Calculated properties

transition-state theory on PBEsol with r2SCAN+rVV10's prefactor gives a lone Mn atom adsorbed on Cu(110) with both in-plane lattice constants expanded by 3% (remark: not checked against measurements; the adatom is metastable, as it's lower once it enters or rearranges the surface; the prefactor is assumed, and may be tenfold off) an adatom-surface atom exchange rate per path at 25 °C of 1.4e+08 s⁻¹, an adatom-surface atom exchange rate per path at 100 °C of 9.3e+08 s⁻¹, an adatom-surface atom exchange rate per path at 250 °C of 8.1e+09 s⁻¹ and an adatom-surface atom exchange rate per path at 400 °C of 2.7e+10 s⁻¹. transition-state theory on PBEsol with r2SCAN+rVV10's prefactor gives a single aluminum adatom on aluminum (111) with gallium on a quarter of the top-layer lattice sites (remark: not checked against measurements; the added element's arrangement is assumed; the prefactor is assumed, and may be tenfold off) an adatom-surface atom exchange rate per path at 25 °C of 460000 s⁻¹, an adatom-surface atom exchange rate per path at 100 °C of 1.1e+07 s⁻¹, an adatom-surface atom exchange rate per path at 250 °C of 3.9e+08 s⁻¹ and an adatom-surface atom exchange rate per path at 400 °C of 2.9e+09 s⁻¹. transition-state theory on PBEsol with r2SCAN+rVV10's prefactor gives a lone Ru atom adsorbed on Au(111) with both in-plane lattice constants expanded by 1.5% (remark: not checked against measurements; the prefactor is assumed, and may be tenfold off) an adatom-surface atom exchange rate per path at 25 °C of 17 s⁻¹, an adatom-surface atom exchange rate per path at 100 °C of 3000 s⁻¹, an adatom-surface atom exchange rate per path at 250 °C of 1.1e+06 s⁻¹ and an adatom-surface atom exchange rate per path at 400 °C of 2.9e+07 s⁻¹.